Simulation summary

r2SCAN predicts that BaZnIn (space group Pnma) (elements: In and Zn) has an energy of the cheapest swap of In and Zn of 0.03 eV.